Relaxed structures from a DFT study of interstitial O near the interface of SiO2 on the polar faces of GaN

They can include metastable forms and reference structures, such as a clean host or a free molecule. Learned potentials proposed many of the starting structures, and made any amorphous part.

A periodic cell (Ga79H6N75O74Si33), relaxed in HSE06:
267
Lattice="11.4786 0 0 -0.4415 11.4701 0 0.483 -0.349 25.1699" pbc="T T T"
N 2.301 8.856 0.436
N 8.456 7.227 0.461
N 9.409 4.168 0.624
N 4.594 11.125 0.608
N 6.213 4.877 0.677
N 3.228 5.735 0.696
N 0.132 6.473 0.675
N 5.391 8.019 0.656
N 10.715 9.607 0.777
N 7.719 10.4 0.811
N 1.89 0.47 0.853
N 10.311 1.205 0.892
N 7.195 1.948 0.898
N 1.011 3.478 0.854
N 4.109 2.727 0.97
Ga 7.999 5.39 1.106
Ga 10.296 7.768 1.138
Ga 7.162 8.603 1.228
Ga 4.068 9.358 1.217
Ga 11.115 4.748 1.348
Ga 1.886 7.062 1.25
Ga 1.031 10.101 1.314
Ga 6.753 0.139 1.39
Ga 3.718 0.892 1.359
Ga 8.979 2.451 1.432
Ga 2.764 4.004 1.435
Ga 5.002 6.208 1.354
Ga 0.56 1.714 1.498
Ga 5.876 3.207 1.524
Ga 9.451 10.907 1.48
N 8.038 5.421 3.049
N 10.297 7.811 3.133
N 1.896 7.05 3.239
N 7.165 8.587 3.176
N 4.094 9.321 3.22
N 6.749 0.134 3.347
N 3.677 0.899 3.337
N 11.129 4.741 3.312
N 4.998 6.265 3.303
N 1.022 10.079 3.276
N 0.577 1.689 3.418
N 8.951 2.452 3.385
N 5.865 3.21 3.438
N 2.761 3.99 3.369
Ga 8.506 7.252 3.447
N 9.414 10.854 3.405
Ga 3.223 5.781 3.944
Ga 0.105 6.538 3.889
Ga 5.434 8.054 3.914
Ga 2.348 8.819 3.923
Ga 10.739 9.549 3.931
Ga 1.908 0.388 3.963
Ga 10.281 1.182 4.023
Ga 7.188 1.917 4.008
Ga 4.083 2.693 4.001
Ga 0.987 3.491 3.994
Ga 9.345 4.277 3.955
Ga 6.352 5.022 3.975
Ga 7.633 10.322 3.96
Ga 4.542 11.085 3.961
O 8.311 6.694 5.146
N 1.889 0.387 5.917
N 7.167 1.918 5.948
N 0.985 3.473 5.928
N 9.358 4.224 5.926
N 6.291 4.979 5.943
N 3.231 5.768 5.893
N 0.11 6.534 5.872
N 5.439 8.053 5.898
N 2.346 8.827 5.89
N 10.751 9.561 5.892
N 7.626 10.329 5.923
N 4.54 11.087 5.927
N 10.283 1.153 5.971
N 4.063 2.69 5.952
N 8.518 7.336 6.405
Ga 8.938 2.436 6.546
Ga 11.127 4.737 6.535
Ga 1.903 7.035 6.503
Ga 6.749 0.138 6.569
Ga 3.645 0.891 6.555
Ga 0.587 1.677 6.564
Ga 5.838 3.205 6.563
Ga 2.743 3.998 6.554
Ga 4.992 6.268 6.578
Ga 10.346 7.826 6.635
Ga 4.106 9.306 6.572
Ga 1.017 10.09 6.571
Ga 9.409 10.811 6.551
Ga 8.021 5.405 6.707
Ga 7.129 8.617 6.681
N 1.922 7.038 8.434
N 6.761 0.134 8.53
N 3.639 0.892 8.508
N 0.601 1.664 8.523
N 8.918 2.439 8.477
N 5.833 3.216 8.514
N 2.713 4.005 8.497
N 11.13 4.713 8.484
N 4.99 6.266 8.548
N 9.429 10.799 8.505
N 10.287 7.806 8.576
N 7.172 8.578 8.628
N 4.12 9.306 8.551
N 1.011 10.09 8.551
N 8.013 5.459 8.661
Ga 10.266 1.161 9.023
Ga 0.166 6.506 9.036
Ga 7.157 1.942 9.141
Ga 4.041 2.718 9.065
Ga 2.326 8.79 9.142
Ga 4.543 11.123 9.127
Ga 1.904 0.391 9.225
Ga 0.971 3.456 9.186
Ga 9.378 4.193 9.175
Ga 3.212 5.767 9.179
Ga 8.503 7.269 9.215
Ga 5.441 8.017 9.246
Ga 10.751 9.553 9.247
Ga 7.672 10.354 9.211
Ga 6.24 4.963 9.286
N 10.232 1.174 10.901
N 3.982 2.75 10.95
N 0.227 6.505 10.897
N 7.12 1.95 11.09
N 9.364 4.188 11.106
N 3.224 5.759 11.104
N 2.366 8.795 11.091
N 4.531 11.143 11.112
N 0.897 3.421 11.21
N 8.505 7.262 11.202
N 7.742 10.373 11.152
N 1.925 0.399 11.283
N 6.203 4.944 11.29
N 5.469 8.044 11.259
N 10.788 9.486 11.275
Ga 4.117 9.337 11.487
Ga 11.107 4.831 11.635
Ga 6.791 0.158 11.717
Ga 3.74 1.039 11.731
Ga 0.435 1.569 11.699
Ga 8.918 2.4 11.68
Ga 5.711 3.108 11.74
Ga 10.345 7.588 11.678
Ga 9.539 10.906 11.706
Ga 2.713 3.992 11.788
Ga 8.016 5.438 11.785
Ga 1.897 6.994 11.794
Ga 7.265 8.613 11.901
Ga 1.093 10.029 11.924
Ga 4.902 6.258 11.984
O 10.631 6.032 13.078
O 10.958 0.334 13.196
O 4.869 2.048 13.212
H 2.721 3.933 13.318
H 1.691 6.939 13.31
O 8.934 1.979 13.44
O 6.632 -0.158 13.457
O 8.185 5.293 13.575
O 7.382 8.943 13.693
O 1.482 9.765 13.664
O 4.772 6.371 13.806
Si 9.82 0.923 14.263
Si 9.601 5.57 14.258
Si 7.063 10.362 14.409
O 8.495 11.114 14.743
Si 4.942 2.421 14.815
O 6.044 3.628 14.889
O 3.139 8.065 14.94
O 10.138 4.245 14.985
Si 2.379 9.488 14.954
O 3.549 10.623 14.967
Si 3.907 6.659 15.135
O 3.493 2.908 15.332
O 2.792 5.475 15.326
O 9.607 6.819 15.287
O 10.571 1.673 15.48
O 5.407 1.195 15.744
O 0.969 3.484 15.702
O 6.102 10.249 15.722
Si 2.477 4.013 15.936
Si 10.881 3.194 15.952
O 7.349 5.835 16.039
Si 4.731 11.076 15.982
Si 6.764 4.307 16.174
O 1.515 9.578 16.3
Si 8.501 6.933 16.443
O 4.762 6.762 16.549
O 7.895 3.296 16.713
O 8.171 8.509 16.669
O 10.481 9.857 16.845
O 5.615 4.429 17.314
O 10.337 3.335 17.487
O 2.622 4.105 17.518
Si 0.471 9.583 17.501
Si 9.007 9.642 17.486
O 4.225 10.8 17.49
O 8.099 10.966 17.682
Si 5.256 5.918 17.863
O 9.096 6.451 17.866
Si 8.806 3.195 18.056
O 0.515 8.154 18.283
O 0.877 10.783 18.526
O 6.586 6.417 18.691
O 8.551 1.811 18.827
Si 2.736 4.855 18.923
O 4.053 5.803 18.929
Si 4.866 -0.188 19.02
Si 7.995 0.308 18.989
O 9.373 9.199 19.005
O 6.408 0.259 19.147
O 8.343 4.351 19.102
Si 8.118 5.957 19.06
O 1.447 5.792 19.197
O 3.982 1.148 19.279
Si 0.98 7.292 19.576
O 2.886 3.643 19.958
O 4.012 10.037 19.997
Si 1.177 -0.148 20.052
O 2.253 8.039 20.224
O 1.631 1.389 20.266
Si 3.108 2.086 20.279
O 8.137 11.075 20.333
O 8.586 6.622 20.445
Si 9.422 10.107 20.352
O 10.681 11.103 20.484
O 11.219 7.134 20.628
Si 2.855 9.366 20.926
O 1.667 10.453 21.038
Si 9.759 7.368 21.271
O 9.471 8.95 21.461
O 3.928 2.174 21.664
O 5.332 0.034 22.331
O 3.232 8.921 22.447
Si 4.812 1.469 22.793
O 9.643 6.773 22.797
O 4.93 4.504 23.437
O 5.707 8.969 23.402
O 9.813 2.229 23.529
O 11.052 4.614 23.463
O 2.34 5.018 23.54
O 1.136 7.639 23.51
O 6.021 2.239 23.551
O 8.36 4.394 23.616
O 6.968 6.586 23.623
O 1.134 1.184 23.741
O 7.776 -0.221 23.781
O 4.254 6.917 23.786
Si 2.3 8.695 23.773
O 8.295 8.67 23.81
Ga 5.596 10.709 23.776
O 9.907 10.671 23.799
Ga 6.589 3.992 23.918
Ga 0.782 5.878 23.887
Si 8.515 7.087 23.902
O 1.664 10.198 23.874
O 3.703 1.033 23.957
Si 9.81 3.759 23.976
Ga 10.864 0.905 24.084
Si 3.784 5.378 24.064
Si 5.716 7.562 24.06
Si 8.44 10.206 24.216
Si 2.321 0.275 24.266
H 11.151 9.424 24.939
H 7.645 1.56 25.044
H 1.508 3.069 25.002
H 4.672 2.39 25.125

A periodic cell (Ga79H6N75O74Si33), relaxed in HSE06:
267
Lattice="11.4786 0 0 -0.4415 11.4701 0 0.483 -0.349 25.1699" pbc="T T T"
N 2.31 8.842 0.446
N 8.456 7.24 0.453
N 9.484 4.1 0.56
N 4.606 11.12 0.624
N 6.239 4.899 0.702
N 3.228 5.73 0.717
N 0.107 6.466 0.709
N 5.414 8.016 0.702
N 1.053 3.448 0.848
N 10.715 9.54 0.843
N 7.726 10.364 0.849
N 1.909 0.447 0.861
N 10.335 1.175 0.887
N 7.214 1.946 0.912
N 4.149 2.722 0.985
Ga 8.08 5.372 0.995
Ga 4.075 9.354 1.227
Ga 11.15 4.713 1.346
Ga 1.87 7.054 1.256
Ga 10.231 7.706 1.262
Ga 7.198 8.557 1.328
Ga 1.033 10.078 1.321
Ga 6.767 0.133 1.394
Ga 3.734 0.889 1.363
Ga 9.007 2.429 1.424
Ga 2.792 3.989 1.441
Ga 5.001 6.208 1.375
Ga 0.579 1.693 1.497
Ga 5.917 3.227 1.536
Ga 9.468 10.882 1.489
N 8.488 5.216 2.817
N 1.848 7.063 3.245
N 4.078 9.335 3.231
N 3.684 0.894 3.344
N 11.262 4.68 3.307
N 4.88 6.297 3.318
N 10.225 7.779 3.264
N 7.151 8.638 3.285
N 1.024 10.07 3.286
N 6.738 0.173 3.354
N 0.605 1.658 3.421
N 8.999 2.351 3.381
N 2.806 3.973 3.377
N 9.427 10.825 3.418
N 5.88 3.226 3.455
O 7.584 5.936 3.669
Ga 9.516 4.125 3.921
Ga 0.084 6.502 3.901
Ga 5.395 8.071 3.93
Ga 2.34 8.815 3.934
Ga 1.924 0.367 3.97
Ga 10.323 1.126 4.032
Ga 7.216 1.939 4.015
Ga 4.094 2.667 4.013
Ga 1.059 3.441 4.003
Ga 3.137 5.791 3.951
Ga 10.759 9.543 3.955
Ga 7.621 10.389 3.976
Ga 4.546 11.089 3.969
Ga 6.046 5 4.111
Ga 8.502 7.508 4.05
N 1.894 0.382 5.926
N 0.996 3.459 5.936
N 9.358 4.258 5.867
N 3.202 5.771 5.904
N 0.106 6.528 5.88
N 5.416 8.058 5.91
N 2.342 8.83 5.9
N 10.746 9.566 5.911
N 7.627 10.347 5.936
N 4.542 11.097 5.935
N 10.288 1.165 5.98
N 7.168 1.935 5.954
N 4.071 2.694 5.965
N 6.237 5.004 6.011
N 8.504 7.339 5.971
Ga 8.938 2.464 6.53
Ga 11.138 4.734 6.521
Ga 8.033 5.528 6.549
Ga 1.883 7.044 6.512
Ga 6.749 0.148 6.577
Ga 3.645 0.895 6.566
Ga 0.595 1.672 6.574
Ga 5.842 3.206 6.599
Ga 2.743 3.999 6.568
Ga 4.939 6.3 6.62
Ga 10.279 7.808 6.573
Ga 7.161 8.584 6.61
Ga 4.1 9.321 6.581
Ga 1.013 10.087 6.583
Ga 9.41 10.825 6.558
N 1.916 7.049 8.441
N 6.756 0.146 8.534
N 3.635 0.905 8.517
N 0.601 1.669 8.529
N 8.915 2.461 8.459
N 5.833 3.225 8.534
N 2.709 4.015 8.508
N 11.129 4.717 8.466
N 8.021 5.516 8.533
N 10.259 7.805 8.517
N 9.426 10.812 8.506
N 4.968 6.286 8.569
N 7.179 8.57 8.564
N 4.116 9.322 8.558
N 1.008 10.095 8.559
Ga 10.261 1.179 9.014
Ga 0.149 6.519 9.007
Ga 7.162 1.952 9.141
Ga 4.035 2.73 9.078
Ga 9.358 4.23 9.12
Ga 2.323 8.798 9.149
Ga 4.538 11.138 9.133
Ga 1.9 0.398 9.235
Ga 0.963 3.462 9.185
Ga 6.257 4.993 9.239
Ga 3.195 5.776 9.197
Ga 8.499 7.285 9.196
Ga 5.445 8.038 9.231
Ga 10.742 9.551 9.222
Ga 7.666 10.352 9.182
N 10.223 1.189 10.89
N 0.212 6.521 10.871
N 3.973 2.764 10.959
N 7.117 1.961 11.086
N 9.343 4.213 11.058
N 3.21 5.768 11.118
N 2.363 8.804 11.096
N 7.733 10.377 11.126
N 4.524 11.156 11.116
N 0.882 3.433 11.206
N 8.496 7.274 11.177
N 5.47 8.06 11.244
N 1.92 0.411 11.288
N 6.206 4.962 11.254
N 10.781 9.491 11.258
Ga 4.114 9.348 11.484
Ga 11.089 4.845 11.601
Ga 6.79 0.167 11.706
Ga 3.737 1.053 11.743
Ga 0.424 1.577 11.699
Ga 8.915 2.423 11.661
Ga 5.709 3.125 11.723
Ga 10.336 7.598 11.665
Ga 9.53 10.916 11.68
Ga 2.697 4 11.797
Ga 8.009 5.453 11.77
Ga 1.879 7.005 11.791
Ga 7.261 8.627 11.89
Ga 1.086 10.039 11.925
Ga 4.902 6.271 11.965
O 10.615 6.041 13.052
O 10.959 0.347 13.176
O 4.87 2.058 13.209
H 2.692 3.923 13.326
H 1.648 6.951 13.303
O 6.641 -0.146 13.446
O 8.95 2.009 13.424
O 8.181 5.296 13.558
O 7.395 8.958 13.68
O 1.482 9.779 13.665
O 4.782 6.376 13.79
Si 9.826 0.944 14.245
Si 9.597 5.578 14.243
Si 7.072 10.376 14.399
O 8.501 11.136 14.728
Si 4.947 2.427 14.813
O 6.049 3.634 14.884
O 3.149 8.07 14.917
O 10.141 4.259 14.973
Si 2.385 9.492 14.951
O 3.554 10.627 14.97
Si 3.919 6.666 15.123
O 3.498 2.914 15.333
O 2.806 5.481 15.32
O 9.606 6.83 15.269
O 10.582 1.688 15.462
O 5.412 1.2 15.741
O 0.974 3.503 15.695
O 6.112 10.259 15.712
Si 10.887 3.209 15.941
Si 2.484 4.022 15.935
O 7.36 5.838 16.029
Si 4.74 11.081 15.981
Si 6.77 4.312 16.169
O 1.527 9.567 16.302
Si 8.509 6.94 16.436
O 4.774 6.773 16.536
O 7.899 3.299 16.707
O 8.183 8.516 16.665
O 10.495 9.857 16.846
O 5.621 4.439 17.307
O 10.341 3.345 17.476
O 2.625 4.113 17.517
Si 0.485 9.578 17.505
Si 9.02 9.646 17.486
O 4.242 10.802 17.492
O 8.114 10.971 17.679
Si 5.265 5.93 17.854
O 9.107 6.455 17.856
Si 8.812 3.201 18.05
O 0.524 8.148 18.286
O 0.896 10.777 18.529
O 6.597 6.428 18.68
O 8.563 1.816 18.821
Si 2.751 4.857 18.924
O 4.062 5.814 18.919
Si 4.883 -0.191 19.025
Si 8.011 0.311 18.989
O 9.384 9.202 19.005
O 6.425 0.257 19.149
O 8.349 4.359 19.094
Si 8.128 5.965 19.053
O 1.46 5.789 19.209
O 4.002 1.146 19.287
Si 0.988 7.289 19.583
O 2.919 3.644 19.956
O 4.028 10.033 20.002
Si 1.196 -0.147 20.053
O 2.26 8.043 20.227
O 1.647 1.392 20.26
Si 3.127 2.084 20.284
O 8.157 11.082 20.332
O 8.595 6.628 20.438
Si 9.438 10.11 20.352
O 10.7 11.103 20.484
O 11.226 7.131 20.633
Si 2.869 9.364 20.932
O 1.687 10.461 21.044
Si 9.766 7.369 21.274
O 9.487 8.953 21.459
O 3.934 2.164 21.677
O 5.363 0.033 22.34
O 3.242 8.91 22.451
Si 4.827 1.462 22.804
O 9.636 6.78 22.8
O 9.873 2.197 23.443
O 11.056 4.624 23.408
O 5.697 8.967 23.445
O 4.928 4.499 23.461
O 1.144 7.63 23.52
O 6.028 2.241 23.565
O 8.377 4.345 23.641
O 2.336 5.029 23.572
O 6.978 6.581 23.646
O 1.159 1.164 23.741
O 7.788 -0.211 23.84
O 4.271 6.914 23.821
Si 2.313 8.679 23.781
O 8.271 8.688 23.783
O 9.916 10.643 23.836
Ga 5.609 10.71 23.797
Si 9.853 3.715 23.931
Ga 6.594 3.995 23.934
Ga 0.764 5.88 23.909
Si 8.519 7.119 23.909
O 1.672 10.179 23.884
O 3.726 1.01 23.971
Ga 10.887 0.879 24.078
Si 3.785 5.378 24.089
Si 5.733 7.559 24.101
Si 2.34 0.254 24.274
Si 8.444 10.197 24.254
H 1.555 3.033 24.998
H 11.146 9.305 24.997
H 7.651 1.563 25.059
H 4.719 2.383 25.14

A periodic cell (Ga79H6N75O74Si33, charge -1, net moment 1 μB), relaxed in HSE06:
267
Lattice="11.4786 0 0 -0.4415 11.4701 0 0.483 -0.349 25.1699" pbc="T T T"
N 8.478 7.309 0.363
N 9.459 4.114 0.52
N 2.315 8.848 0.452
N 4.601 11.123 0.645
N 6.273 4.887 0.722
N 3.239 5.728 0.736
N 0.112 6.476 0.718
N 5.415 7.999 0.706
N 10.722 9.57 0.838
N 7.723 10.356 0.835
N 1.902 0.465 0.865
N 10.317 1.201 0.893
N 7.197 1.937 0.92
N 1.023 3.477 0.873
Ga 8.092 5.45 0.95
N 4.129 2.73 0.99
Ga 4.083 9.346 1.241
Ga 1.876 7.057 1.272
Ga 10.246 7.73 1.294
Ga 7.214 8.537 1.317
Ga 1.037 10.09 1.335
Ga 6.771 0.122 1.416
Ga 3.727 0.892 1.385
Ga 8.986 2.464 1.412
Ga 11.1 4.743 1.396
Ga 5.019 6.191 1.392
Ga 0.566 1.714 1.508
Ga 2.77 3.994 1.466
Ga 9.464 10.897 1.489
Ga 5.898 3.214 1.55
N 8.881 5.748 2.618
N 4.111 9.311 3.242
N 11.248 4.713 3.35
N 4.942 6.251 3.333
N 1.898 7.067 3.252
N 10.33 7.88 3.279
N 7.202 8.515 3.269
N 1.052 10.095 3.293
N 6.766 0.127 3.369
N 3.68 0.875 3.355
N 0.586 1.679 3.429
N 8.944 2.495 3.368
N 2.795 3.969 3.398
N 9.419 10.88 3.417
N 5.837 3.17 3.461
Ga 9.377 4.326 3.91
Ga 0.115 6.542 3.905
Ga 8.552 7.227 3.884
Ga 5.432 8.03 3.942
Ga 2.357 8.824 3.942
Ga 1.911 0.382 3.981
Ga 10.274 1.212 4.02
Ga 7.203 1.924 4.026
Ga 4.066 2.643 4.031
Ga 1.029 3.467 4.024
Ga 3.164 5.784 3.965
Ga 10.769 9.596 3.969
Ga 7.651 10.302 3.974
Ga 4.557 11.073 3.977
Ga 6.011 4.918 4.2
O 7.72 5.438 4.331
N 1.883 0.378 5.935
N 9.409 4.227 5.923
N 3.182 5.769 5.915
N 0.114 6.531 5.891
N 8.526 7.331 5.917
N 5.418 8.036 5.92
N 2.347 8.831 5.909
N 10.752 9.581 5.923
N 7.628 10.325 5.931
N 4.542 11.086 5.943
N 10.275 1.166 5.971
N 7.164 1.922 5.965
N 4.048 2.662 5.982
N 1.004 3.453 5.956
N 6.109 4.945 6.134
Ga 7.997 5.502 6.431
Ga 8.94 2.471 6.538
Ga 11.144 4.732 6.533
Ga 1.874 7.045 6.518
Ga 10.261 7.805 6.541
Ga 9.406 10.826 6.546
Ga 6.757 0.128 6.572
Ga 3.632 0.873 6.575
Ga 0.581 1.671 6.571
Ga 5.81 3.154 6.647
Ga 2.744 3.991 6.577
Ga 7.193 8.541 6.573
Ga 4.111 9.307 6.583
Ga 1.011 10.082 6.587
Ga 4.902 6.294 6.662
N 6.755 0.128 8.536
N 3.627 0.89 8.529
N 0.593 1.66 8.534
N 8.907 2.445 8.473
N 2.709 4.007 8.522
N 11.134 4.713 8.487
N 8.005 5.503 8.513
N 1.914 7.043 8.45
N 10.254 7.798 8.507
N 7.18 8.554 8.549
N 9.421 10.809 8.503
N 5.821 3.188 8.579
N 4.948 6.287 8.61
N 4.115 9.313 8.565
N 1.006 10.086 8.566
Ga 10.253 1.171 9.015
Ga 0.142 6.518 9
Ga 4.022 2.715 9.096
Ga 9.342 4.231 9.094
Ga 2.322 8.79 9.149
Ga 4.537 11.127 9.132
Ga 1.89 0.387 9.233
Ga 7.164 1.929 9.153
Ga 0.958 3.455 9.185
Ga 6.257 4.981 9.218
Ga 3.183 5.768 9.216
Ga 8.491 7.259 9.167
Ga 5.451 8.032 9.231
Ga 10.733 9.54 9.203
Ga 7.664 10.33 9.169
N 10.219 1.178 10.895
N 0.209 6.518 10.868
N 3.959 2.753 10.978
N 9.336 4.202 11.047
N 7.117 1.945 11.1
N 3.198 5.756 11.14
N 2.36 8.794 11.1
N 7.729 10.363 11.122
N 4.522 11.145 11.121
N 0.878 3.422 11.211
N 8.491 7.261 11.171
N 1.914 0.4 11.29
N 6.2 4.95 11.256
N 5.47 8.052 11.253
N 10.777 9.484 11.251
Ga 4.112 9.337 11.479
Ga 11.08 4.835 11.581
Ga 10.328 7.593 11.642
Ga 6.788 0.152 11.704
Ga 3.73 1.036 11.742
Ga 0.421 1.57 11.692
Ga 8.913 2.417 11.658
Ga 5.707 3.116 11.714
Ga 9.526 10.904 11.671
Ga 2.685 3.989 11.812
Ga 8.004 5.44 11.757
Ga 1.867 6.999 11.797
Ga 7.263 8.613 11.886
Ga 1.08 10.029 11.914
Ga 4.901 6.258 11.959
O 10.621 6.017 13.046
O 10.953 0.328 13.182
O 4.873 2.044 13.215
H 2.667 3.906 13.341
H 1.631 6.962 13.31
O 6.645 -0.151 13.45
O 8.958 2.009 13.428
O 8.182 5.274 13.551
O 7.401 8.953 13.68
O 1.48 9.785 13.66
O 4.78 6.367 13.791
Si 9.828 0.936 14.244
Si 9.599 5.566 14.229
Si 7.076 10.369 14.398
O 8.498 11.135 14.742
Si 4.952 2.421 14.809
O 6.051 3.632 14.88
O 3.15 8.072 14.911
Si 2.388 9.495 14.936
O 10.141 4.262 14.991
O 3.56 10.629 14.959
Si 3.916 6.666 15.116
O 9.601 6.833 15.241
O 3.506 2.911 15.337
O 2.803 5.482 15.328
O 10.584 1.683 15.463
O 5.419 1.199 15.746
O 0.977 3.496 15.704
O 6.112 10.251 15.712
Si 10.888 3.203 15.942
Si 2.489 4.017 15.932
O 7.348 5.856 16.011
Si 4.743 11.078 15.974
Si 6.772 4.325 16.154
O 1.537 9.576 16.291
Si 8.507 6.951 16.407
O 4.768 6.781 16.532
O 8.192 8.53 16.642
O 7.907 3.321 16.699
O 10.504 9.877 16.827
O 5.626 4.448 17.297
O 10.345 3.336 17.481
O 2.641 4.101 17.516
Si 0.491 9.59 17.488
Si 9.025 9.665 17.461
O 4.236 10.798 17.483
O 8.118 10.989 17.662
Si 5.267 5.937 17.843
O 9.107 6.46 17.824
Si 8.812 3.213 18.045
O 0.524 8.158 18.264
O 0.909 10.787 18.513
O 6.599 6.441 18.663
O 8.541 1.831 18.815
Si 2.758 4.858 18.916
O 4.071 5.814 18.914
Si 4.877 -0.186 19.012
Si 8.007 0.319 18.974
Si 8.133 5.983 19.029
O 9.389 9.222 18.978
O 6.422 0.25 19.134
O 8.356 4.376 19.086
O 1.468 5.794 19.176
O 4.01 1.162 19.263
Si 0.996 7.294 19.556
Si 1.201 -0.137 20.038
O 2.921 3.653 19.958
O 4.014 10.05 19.998
O 2.27 8.046 20.194
O 1.667 1.395 20.254
Si 3.143 2.093 20.277
Si 9.448 10.133 20.324
O 8.155 11.088 20.314
O 8.6 6.67 20.398
O 10.694 11.147 20.439
O 11.236 7.127 20.6
Si 2.86 9.363 20.927
O 1.663 10.445 21.031
Si 9.78 7.389 21.241
O 9.538 8.979 21.425
O 3.963 2.167 21.659
O 5.345 0.021 22.357
O 3.233 8.895 22.435
Si 4.829 1.462 22.806
O 9.624 6.806 22.754
O 9.898 2.217 23.395
O 11.043 4.66 23.384
O 4.936 4.488 23.497
O 1.153 7.632 23.522
O 5.651 8.979 23.483
O 6.04 2.232 23.554
O 8.366 4.337 23.586
O 2.338 5.02 23.593
O 6.978 6.613 23.622
O 1.155 1.164 23.74
O 8.24 8.747 23.682
O 7.772 -0.181 23.848
O 4.266 6.904 23.82
Si 2.323 8.68 23.788
Ga 5.597 10.723 23.83
O 9.905 10.673 23.831
Si 9.849 3.731 23.9
Ga 6.607 3.977 23.943
Ga 0.767 5.883 23.935
Si 8.513 7.186 23.856
O 1.707 10.192 23.878
O 3.715 1.042 23.966
Ga 10.882 0.906 24.088
Si 3.786 5.37 24.113
Si 5.723 7.559 24.11
Si 8.433 10.223 24.244
Si 2.341 0.267 24.283
H 1.524 3.077 25.023
H 11.154 9.332 24.994
H 7.623 1.542 25.068
H 4.677 2.389 25.145
